Simulation summary

Task: estimate the DFT-PBE result for Co3Mo3As2P (P-62m).
Answer: E_f -0.3 eV per atom

Task: estimate the r²SCAN+U result for RuFeSr2O6 (R-3).
Answer: E_f -2.3 eV per atom

Task: estimate the DFT-HSE06 result for Sc2MgO4 (Fd-3m).
Answer: calculated smallest valence-to-conduction band separation at the same k-point 5.73 eV

Task: estimate the DFT-r2SCAN result for Mn3Ba4SiO12 (R-3m).
Answer: crystallographic density Dx 6.25 g/cc, energy relative to the most stable decomposition products 73 meV/atom and atomization energy per atom 5.53 eV per atom